Calculated properties

formula  space group  case  method  remark  result
wurtzite AlN  P63mc  Pt on Al's site, charge 0, spin 3/2, about C3v symmetry  PBEsol on HSE06 geometries  -  total aluminum spin population 0.21 electrons; total nitrogen spin population 1.42 electrons; total platinum spin population 1.37 electrons
near-interfacial V_O defect with one H atom added, a-HfO2 on a-Al2O3  -  depth in a-HfO2 = 1.9 Å, relative to interface 1  HSE06  one site in one model; the defect moves or rebonds away from this site; a lower structure may be missing; the passivant doesn't stay bonded at the defect; a nearby site is lower; a lower state of another sort isn't counted; includes a wider rearrangement of the stack; its depth differs with its charge; not checked against measurements  hydrogen binding energy (positive when bound, relative to the free atom) for a charge-conserving reaction at q = +2 -0.95 eV
bare monoclinic HfO2(-111)  -  Cl atom (bonded to Si, and to Hf of the surface; Cl-Si 2.15 Å, Cl-surface Hf 2.83 Å) of intact adsorbed Si2Cl6, coverage 0.76 per nm²  r²SCAN on r²SCAN+rVV10 geometries  at best metastable, as a reacted form is lower  atoms-in-molecules (AIM) charge on Cl in the ground state -0.73 e; final-state Bader charge of Cl, including the core-hole charge -0.04 e; change in adsorbate Bader electron population from the ground state to the core-hole state (overestimates electron transfer) 0.15
alpha-cristobalite SiO2 (101) surface carrying 4.9 × 10¹⁴ single silanols/cm²  -  band of the O-H stretch of weakly hydrogen-bonded OH bonded to Si (the higher in wavenumber of 2 such; 2 modes per cell) at the reacting site before the step O-H* + Hf(OEt)4 → O-Hf(OEt)3* + EtOH, cell area 1.6 nm²  rev-vdW-DF2  such values missed their lab check in r2SCAN+rVV10  intensity-weighted mean harmonic frequency 3622 cm^-1
Mo3Si  Pm-3n  interstitial In  PBEsol on r²SCAN geometries  not checked against measurements; it pushes an atom of Si off its site  solution energy of In relative to bulk In 7.86 eV
wurtzite Zn0.67Mg0.33O with substitutional Na on 8.33% of cations, charge-compensated by O vacancies on 4.17% of the O sublattice  -  no applied stress, one SQS realization with cell contents Zn28Mg16Na4O46  HSE06  not checked against measurements  static relative permittivity εr normal to c at constant strain 6.97; static relative permittivity εr along c at constant strain 7.86
glassy Al2SiO5  -  reaction Si-O + H2 → Si-H + H-O of one molecule with one Si-O bond, for a representative 1.64 Å bond between the Si under attack (bound to 4 O) and the leaving-group O (bound to 1 Si and 2 Al, at 128° and 132° to the bond)  PBE0-D3(BJ) on r²SCAN+rVV10 geometries  the same calculation in r2SCAN+rVV10 missed its lab check on reaction energies; a learned potential made the glass; other bonds change too; the search is unsure in glasses with a metal  reaction energy ΔE referenced to the isolated molecule and the bare glass, negative if favorable 1.35 eV
amorphous oxide with a metal composition of In:Ga:Zn = 3:2:1  -  In atom (bonded to 5 O; 3.86 Å from the defect) at an O vacancy holding one H (charge +1; as H on metal; the missing O was bonded to 2 In, 1 Ga and 1 Zn; nearest metals In at 2.0 Å, In at 2.1 Å, Ga at 2.7 Å, Zn at 2.9 Å and Zn at 3.0 Å)  HSE06 on r²SCAN geometries  such values missed their lab check, which had only other elements; a learned potential made the glass  nuclear quadrupole interaction constant C_Q(¹¹⁵In) 234 MHz
bare Ir(111)  -  ordered monolayer of the amine C10H6F17N (R-NH2 → RNH2*, R = 1H,1H,2H,2H-perfluorodecyl), 3.14 molecules per nm², 2 per cell  rev-vdW-DF2  this kind of calculation missed its lab check; such tilts were far too large  average inclination of the tails to the substrate normal 37.5 degrees
alpha-alumina  -  N–Ca defect pair (N(O)–Ca(Al)), q = +1, S = 1/2, approximately C1 symmetry  r²SCAN on HSE06 geometries  this charge is never the stable one  total aluminum spin population 0.03 electrons; total calcium spin population 0.00 electrons; total nitrogen spin population 0.58 electrons; total oxygen spin population 0.40 electrons
amorphous oxide with a metal composition of In:Ga:Zn = 1:4:1  -  O atom (bonded to 2 In and 1 Ga; 2.69 Å from the defect) at interstitial H (charge -1; as H on metal; nearest metals In at 1.8 Å, In at 3.0 Å, Ga at 3.1 Å, Ga at 3.2 Å and Ga at 3.2 Å)  HSE06 on r²SCAN geometries  such values missed their lab check; a learned potential made the glass; usually not the lowest form at this charge; includes a lasting rearrangement of the glass  ¹⁷O quadrupolar coupling constant C_Q 5.37 MHz
antipolar orthorhombic Hf0.5Zr0.5O2 (Pbca) with 6.25 cat.% La, 6.25 cat.% Gd and charge-compensating oxygen vacancies (3.12% of O sites)  -  no applied stress, one SQS realization with cell contents Hf14Zr14La2Gd2O62  HSE06 on r²SCAN+rVV10 geometries  not checked against measurements; 4f levels left out  theoretical bandgap energy (counting any defect levels) 5.26 eV
diamond(111) with 1 ML of H (one on each surface C atom)  -  band of the antisymmetric N-C stretch of CH3 bonded to N (mixed with the rock of CH3 bonded to N; 3 modes per cell) at the reacting site after the step C-H* + Hf(NMe2)4 → C-Hf(NMe2)3* + HNMe2, cell area 0.9 nm²  r²SCAN+rVV10  the product may have lower forms  intensity-weighted mean harmonic frequency 1159 cm^-1; harmonic band position after H → D exchange 1155 cm^-1
amorphous In-Ga oxide (In:Ga = 2:1)  -  O atom (bonded to 3 Ga; 3.86 Å from the defect) at interstitial H (charge +1; as a hydroxyl; nearest metals In at 2.5 Å, Ga at 2.6 Å, In at 2.6 Å, Ga at 2.8 Å and In at 2.8 Å)  r2SCAN  not checked against measurements; a learned potential made the glass; without the cell's charged background, about 0.2 eV higher per unit of positive charge; with the core hole its sign may differ  initial-state contribution to the O 1s binding energy shift from the average over O atoms in the defect-free film 0.37 eV; O 1s binding energy shift in the initial-state approximation, relative to the same atom without the defect 0.14 eV
Mo_5 on clean monoclinic ZrO2(-111)  -  unreacted with the surface  PBEsol  the same calculation in r2SCAN+rVV10 missed its lab check  energy of the heaped or upright form relative to the flat-lying form -0.97 eV
amorphous In2O3  -  O atom (bonded to 4 In; 2.50 Å from the defect) at interstitial H (charge +1; as a hydroxyl; nearest metals In at 2.4 Å, In at 2.7 Å, In at 2.7 Å, In at 2.8 Å and In at 2.8 Å)  HSE06 on r²SCAN geometries  such values missed their lab check; a learned potential made the glass  ¹⁷O quadrupolar coupling constant C_Q -3.24 MHz
Ru-Ti compound RuTi  Pm-3m  (100) slab, uppermost Ru in a slab model cut with steps, 15.3 Å thick, lateral cell dimensions 3.07 by 6.13 Å  r2SCAN  r2SCAN probably overstates the clean faces' magnetism  Bader charge -1.11 e; shortest Ru-Ti interatomic distance 2.476 Å
reaction Ru(cymene)(chd)* → Ru(chd)* + cymene* on Ru(10-15) precovered with 5.9 O per nm²  -  1.69 nm² cell, chd: 1,3-cyclohexadiene, cymene: p-cymene  r²SCAN+rVV10//rev-vdW-DF2  the same calculation in rev-vdW-DF2 missed its lab check on clean surfaces' barriers; the barrier may be far too high, as the path may not begin at the reactant's lowest pose; the layer rearranges into a higher form than its reference, and a lower one may exist; the search may have missed a lower arrangement of the layer; the path may rise further; only an estimate, as no saddle converged  ETS − E(gas-phase reactant) -2.87 eV
tetragonal SrTiO3  I4/mcm  vanadium (V, which isn't a vacancy) on Ti's site, charge 0, spin 1/2, about C1 symmetry, nucleus: O with 1 V at 1.94 Å, 1 Ti at 1.95 Å and 2 Sr at 2.64 to 2.67 Å, 1.94 Å from the atom with the most spin  r²SCAN on HSE06 geometries  some of the distortion may be the host's own; in a test radical the isotropic part was over 25% off the all-electron value  ¹⁷O A_iso 0.11 MHz; electron–nuclear dipolar coupling constant T for ¹⁷O (A∥ = A_iso + 2T) -3.77 MHz
amorphous Si3N4 with 4.3 NH2 and 4.3 NH per nm²  -  etch step (*N)SiF3 + H2O(g) → *NH + SiF3(OH)(g) (H2O breaking the last Si-N back bond; once the site has reacted with 2 HF), at the Si that starts bonded to F at 1.57, F at 1.58, F at 1.59 and N at 1.68 Å, whose 1.68 Å bond breaks, 1.16 nm² cell  r²SCAN+rVV10  its edge-sharing tetrahedra may be unusually reactive; one patch of a glass that a learned potential made; one site of one small amorphous model; the reference surface relaxed to a lower form; the surface is metastable, as it has a lower form  length of the newly formed N–H bond in the product 1.03 Å
4H-SiC  P63mc  Cl on C's site next to interstitial H, on the hexagonal site of C, net spin 0 μB at charge 0 and 1 μB at charge -1  DD-r²SCAN  a lower electronic state was found; depends on the cell's size; such values missed their lab check  relaxation energy in charge state 0, from the equilibrium geometry of charge state -1 0.69 eV; mean number of phonons emitted (Huang–Rhys factor) on relaxing in charge state 0 from the charge -1 geometry 12; effective phonon energy ħΩ in charge state 0, along the 0/-1 configuration coordinate 53 meV; relaxation energy in charge state -1, from the equilibrium geometry of charge state 0 0.59 eV; mean number of phonons emitted (Huang–Rhys factor) on relaxing in charge state -1 from the charge 0 geometry 11; effective phonon energy ħΩ in charge state -1, along the 0/-1 configuration coordinate 48 meV
a single Ru adatom on Pt(111) with a quarter monolayer of S  -  -  r²SCAN+rVV10  the program warned about an electronic state; the added element's arrangement is assumed  nearest-neighbor S distance at the lowest-energy site 2.24 Å; Δz from the clean surface's topmost atom, at the most stable binding site 0.34 Å; q_Bader at the most stable adsorption site 0.58 e; unsigned Hirshfeld spin moment of the adatom in its ground-state adsorption site 0.00 Bohr magnetons
V2AlC (vanadium aluminum carbide)  P6_3/mmc  vacancy-mediated migration of Ge, on the Al sublattice, in a pair with one Al vacancy  r2SCAN  this method missed its lab check; diffusion in real samples may be far faster  Ea for diffusion, equilibrium cv, vs. bulk Al 3.60 eV
single Ti adatom on the bare wurtzite ZnO(10-10) surface  -  -  PBEsol  the same calculation in r2SCAN+rVV10 missed its lab check on barriers; a lower site may have been missed; the adatom is metastable, as it's lower once it enters or rearranges the surface; it may sink or react before it hops  minimum activation energy for surface diffusion by hopping 1.314 eV